First-principles data

formula	symmetry	case	theory	lattice constant a [Å]	lattice constant b [Å]	lattice constant c [Å]	density [g/cm³]	mean distance to the nearest neighbour [Å]	shortest distance from I to its first shell of neighbours [Å]
Cr<sub>2</sub>Se<sub>2</sub>ClI	No. 25	biaxially strained by +3% in the (001) plane	r²SCAN+rVV10	3.761	5.169	7.737	4.684	2.526	2.701